Calculated properties

Crystal  System  Method  Remark  Result
non-crystalline In$_2$O$_3$  In atom (bonded to 6 O at 2.08 to 2.26 Å), defect-free, quenched sample 4  r2SCAN with semicore states  such values missed their lab check, which had only other elements; a learned potential made the glass  nuclear quadrupole interaction constant C_Q(¹¹⁵In) -117 MHz
a free-standing (-101) film of 8 cation layers cut from monoclinic (P21/c) ZrO2  with 1 × (3 O replaced by 2 N) on each face per 35 Å² cell  one-shot HSE06 on r2SCAN+rVV10 orbitals and geometries  not checked against measurements; the k-mesh can miss a band edge  two-surface average ionization energy (IE) 6.96 eV; mean electron affinity of the two faces 2.14 eV; calculated energy gap (counting any surface states) 4.81 eV
In lattice diffusion in face-centred cubic Cu  -  DFT (r2SCAN)  this method missed its lab check  migration barrier of the In_Cu–V_Cu complex 0.83 eV
gas-phase dissociative ionization e⁻ + GaMe(NMe2) → GaMe + NMe2⁺ + 2 e⁻  -  PBE0-D3(BJ)//ωB97X-D3(BJ)  not checked against measurements; a ground state's spin is unsure; the ion is taken intact, though it has a lower isomer  thermodynamic energy threshold E$_{thr}$ at 0 K 10.22 eV
the gas-phase dissociation MoO2(Me-amd)2 → MoO2(Me-amd) + Me-amd  Me-amd: N,N'-dimethylacetamidinato  PBE0-D3(BJ)//ωB97X-D3(BJ)  not checked against measurements  bond strength (BDE, 0 K) 2.72 eV
α-quartz SiO$_2$  Ge–Ge defect pair (Ge$_{\mathrm{Si}}$–Ge$_{\mathrm{Si}}$), charge 0, atom: Ge with 4 O at 1.73 to 1.74 Å, part of the defect  PBEsol ΔSCF on r2SCAN geometries  such values missed their lab check  Ge 2p core-level shift with respect to Ge_Si in the 0 charge state -0.07 eV
amorphous InGaZnO4 of low density (4.75 g/cm³)  O atom (bonded to 3 Ga; 2.94 Å from the defect) at an O vacancy holding one H (charge +1; as H on metal; the missing O was bonded to 1 Ga and 2 Zn; nearest metals Ga at 1.8 Å, Zn at 2.1 Å, Zn at 2.8 Å, In at 3.1 Å and Ga at 3.7 Å)  DFT (r2SCAN)  not checked against measurements; a learned potential made the glass; without the cell's charged background, about 0.2 eV higher per unit of positive charge; with the core hole its sign may differ  initial-state ΔBE(O 1s) vs. the O mean in the defect-free film 0.54 eV; change in the atom's initial-state O 1s binding energy on introducing the defect 0.21 eV
binding of HCO$_3$⁻ to [Zr(OH)$_4$(H$_2$O)$_2$] in water with uptake of one H⁺ to form [Zr(CO$_3$)(OH)$_2$(H$_2$O)$_3$] and H$_2$O  ligand, in any protonation state: carbonate  LC-ωPBE-D3(BJ)/SMD//B3LYP-D4 with no outer waters and a literature proton hydration energy  not checked against measurements, and ωB97M-V/SMD's mean absolute error on binding constants is 8.1 log units  log_10 K (25 °C) 12.3
O at the symmetric [1-100] tilt grain boundary with (11-21) boundary plane in hcp Ru  one solute atom per 0.84 nm²  DFT-PBEsol  only its sign in r2SCAN was checked against measurements  ΔW$_{sep}$ per solute atom (Rice-Wang), solute at the most stable site of either fracture surface, negative for embrittlement -3.88 eV
splitting of the SiH(OH)-Si bond by H2O at a (100)-type edge atom of a water-solvated ten-atom silicon cage with dangling bonds saturated by hydrogen  3 further explicit waters, in pure water, direct path with no adduct  r2SCAN-D4/SMD//B3LYP-D4  this method missed its lab check  ΔG‡(25 °C, largest rise from reactants or any earlier minimum) 71.0 kJ/mol; log10 of the Eyring rate constant per bond (s⁻¹) in pure water at 25 °C 0.3
a free-standing (110) film of 7 cation layers cut from tetragonal (P42/nmc) HfO2  indexed on a 3.6 × 3.6 × 5.2 Å cell, bare, held to its symmetry  one-shot HSE06 on r2SCAN+rVV10 orbitals and geometries  not checked against measurements; keeps its phase only while its symmetry is held  γ$_{surf}$ (mean of both faces) 1.80 J m-2; relative energy with the bulk monoclinic (P21/c) phase set to zero 573.0 meV per cation
amorphous In-Ga-Zn-O (In:Ga:Zn = 1:1:2)  Ga atom (bonded to 5 O at 1.93 to 1.99 Å), defect-free, quenched sample 6  LAK on r2SCAN geometries  such values missed their lab check; a learned potential made the glass  quadrupole interaction constant C_Q of the ⁷¹Ga nucleus 11.3 MHz